Within DFT (r2SCAN), monoclinic B2CaO6Sr2 [C2/m] is found to have a number of 2p electrons per boron atom in filled states of 1.0, a mean energy of the filled boron 2p states measured from the valence band edge of -4.12 eV, a number of 2p electrons per oxygen atom in filled states of 5.1 and a mean energy of the filled oxygen 2p states measured from the valence band edge of -2.40 eV.